Calculated properties

compound  case  method  remark  decadic logarithm of the rate coefficient in s⁻¹ for reaction out of the adsorbed state at 250 °C
OH-terminated amorphous Al$_2$O$_3$ (7.2 OH nm⁻²)  reaction SiMe2(NMe2)2 → SiMe2(NMe2)* + NMe2* (SiMe2(NMe2)2 = bis(dimethylamino)dimethylsilane), 1.11 nm² cell, gas at 10 Pa  transition-state theory on ωB97M-V//r²SCAN+rVV10  r2SCAN+rVV10 missed its lab check on sticking probabilities; one patch of a glass that a learned potential made; other bonds change too; the saddle covers only part of the step; the slab has a lower form; with estimated vibrations  -5.1
amorphous SiO$_2$ with a methylated surface, used as a model of SiOCH, having 2.8 Si-CH$_3$ and 1.4 OH per square nanometer  reaction toluidine → C7H8N* + H* (by N-H scission, opening one of the surface's Si-O bonds; toluidine = p-toluidine), 1.45 nm² cell, gas at 10 Pa  transition-state theory on rev-vdW-DF2//r²SCAN+rVV10  this method missed its lab check on sticking probabilities; one patch of a glass that a learned potential made; the slab may have a lower form; with estimated vibrations  -5.7
a-Si$_3$N$_4$ with 4.3 NH$_2$/nm² and 4.3 NH/nm²  reaction [C2H3O2]* + Hf(NEtMe)4 → NEtMe* + [C2H3O2]Hf(NEtMe)3 (Hf(NEtMe)4 = tetrakis(ethylmethylamido)hafnium) at a full inhibitor layer of acetic acid (bound by AcOH + NH2* → C2H3O2* + NH3; 4.3 per nm²), less one molecule per cell,, 1.16 nm² cell, gas at 10 Pa  transition-state theory on ωB97M-V//r²SCAN+rVV10  not checked against measurements; crowded by its periodic images; from a constrained structure, not a true saddle; its edge-sharing tetrahedra may be unusually reactive; one patch of a glass that a learned potential made; the slab has a lower form; with estimated vibrations  -6.6